Within r2SCAN fit to orders, mean field, KCrI3 in Pnma is found to have a mean-field Curie temperature from energy mapping of 329 K.

Ni$_{2}$FeSbO$_{6}$ in R3 (transition: Curie) was studied in r2SCAN+U fit to orders, where its mean-field Curie temperature from energy mapping equals 251 K.

CsCr$_{5}$Se$_{8}$ in C2/m was studied in r2SCAN fit to orders, mean field, where its mean-field Curie temperature from energy mapping equals 309 K.

nickel trifluoride (NiF$_{3}$) in R-3 was studied in r2SCAN+U fit to orders, mean field, where its mean-field Curie temperature from energy mapping equals 98 K.

Within r2SCAN fit to orders, mean field, AgCr$_{2}$Se$_{3}$Cl in Ima2 is found to have a mean-field Curie temperature from energy mapping of 421 K.

VOF in P41212 (transition: Curie) was studied in r2SCAN+rVV10 fit to orders, mean field, where its mean-field Curie temperature from energy mapping equals 291 K.

Within r2SCAN+U fit to orders, mean field, Rb$_{2}$CrF$_{4}$ in Cmce (transition: Curie) is found to have a mean-field Curie temperature from energy mapping of 124 K.

KCrBr3 in Pnma was studied in r2SCAN fit to orders, mean field, where its mean-field Curie temperature from energy mapping equals 346 K.